Computed values

According to HSE, Cd2HgS2Te (Cm) has a volume of 28.6 Å³ per atom.
At the rVV10 level, C3H20Cl2N2O5Pt (P-1, no. 2) (remark: without LO-TO splitting) shows a top optical phonon of 3606 cm⁻¹.
According to GGA-PBEsol, Co2AlGe (Fm-3m) (remark: without LO-TO splitting) has a top optical phonon of 334 cm⁻¹.
At the GGA-PBEsol level, IrCu2Al4 (Cmmm) (at 3 GPa) shows a volume of 14.0 Å³ per atom.
At the PBEsol+DMFT level, RuAl5 (P4/mmm) shows a largest lasting moment of a d shell in the paramagnet of 0.060 μB, a largest instantaneous moment of a d shell of 1.349 μB and a mass enhancement of the quasiparticles of 1.022.
At the r2SCAN+D3(BJ) level, TeAsBr (C2/m, no. 12) (lattice parameters set to TeAsI values) shows a mean electron mass of 0.31 electron masses.
According to vdW-DF-cx, W2Au (C2/m, no. 12) (remark: doubtful: it includes the strain energy of another functional's geometry) has an energy of formation of 0.34 eV per atom.
At the r2SCAN+rVV10 level, TiPd6Ge6 (P6/mmm, no. 191) shows a density of states within about 0.4 eV of the Fermi level of 0.483 states/eV per atom, a spin polarisation near the Fermi level of 17.40 % and a largest spin moment on one atom of 1.014 μB.
According to LDA, Ni12AlSi3 (P4/mmm) has a volume of 10.2 Å³ per atom.
At the r²SCAN level, IrAlO4 (I41md, no. 109) (-2% [110] uniaxial strain) shows a density of states within about 0.4 eV of the Fermi level of 0.301 states/eV per atom, an energy relative to the unstrained cell of 2.122 meV/atom and a uniaxial stress, positive in tension of -3.278 GPa.
At the r²SCAN level, InSc3N4 (Imm2, no. 44) (lattice parameters set to GaSc3N4 values) shows a transverse speed of sound in a polycrystal of 3.440 km/s and an elastic Debye temperature of 492.4 K.
According to PET-OMat-S (machine-learned potential), CsCoS2 (Immm) (remark: doubtful: it relaxed to a cell whose proportions differ from the given one's by over 8%) has a shear modulus (Hill average) of 8.11 GPa, a Young's modulus (Hill average) of 21.10 GPa, a Poisson's ratio (Hill average) of 0.301, a longitudinal speed of sound in a polycrystal of 2.780 km/s, a transverse speed of sound in a polycrystal of 1.482 km/s and an elastic Debye temperature of 160.8 K.
At the HSE level, Nb2PdS4 (C2/m, no. 12) shows a volume of 17.6 Å³ per atom.
At the r²SCAN level, LaLuCu2O5 (Cm, no. 8) (+1.2% [010] uniaxial strain) shows a lattice constant a of 12.66 Å, a lattice constant b of 3.997 Å, a lattice constant c of 4.957 Å, a density of 7.421 g/cm³, a mean distance to the nearest neighbour of 1.996 Å and a shortest distance from Lu to its first shell of neighbours of 2.212 Å.
At the HSE level, CaAg6Ge2 (P4/mmm, no. 123) (lattice parameters set to CaAg6Sn2 values) shows a computed band gap of 0.00 eV.
According to GGA-PBEsol, AgAuZnSiTe4 (I-4, no. 82) has a volume of 28.9 Å³ per atom.
According to DD-r2SCANH, Cd3ZnSe4 (P-43m, no. 215) (lattice parameters set to Cd3ZnS4 values) has a computed band gap of 2.34 eV.
According to PBEsol+DMFT, Ca2Co3Au (R-3m, no. 166) has a computed band gap of 0.00 eV.
At the GGA-PBEsol level, Sn2Ge13Si (P3m1) (+3.6% shear strain between [0001] and [11-20]) shows an energy relative to the unstrained cell of 3.467 meV/atom and a shear stress of 1.255 GPa.
At the SevenNet-l3i5+D3(BJ) (machine-learned potential) level, BaCa2GaO4F (I4/mcm, no. 140) (remark: without LO-TO splitting) shows a top optical phonon of 644 cm⁻¹.
At the HSE06+D3 level, C18H16Cl2N4Pd (P-1, no. 2) (at a pressure of 2 GPa) shows a longest distance from Cl to its first shell of neighbours of 2.286 Å and a change in volume of -10.97 %.
According to r²SCAN, ZnAl2O4 spinel (Fd-3m, no. 227) (-0.5% [110] uniaxial strain) has an energy relative to the unstrained cell of 0.246 meV/atom and a uniaxial stress, positive in tension of -1.462 GPa.
According to GFN1-xTB (tight binding), PtNb2S6 (C2/m, no. 12) (at a pressure of 1.5 GPa) (remark: doubtful: it relaxed to a cell whose proportions differ from the given one's by over 8%) has a density of states within about 0.2 eV of the Fermi level of 0.352 states/eV per atom.
At the GGA-PBEsol level, Ir2PtNi (P4/mmm, no. 123) shows a bulk modulus of 323 GPa.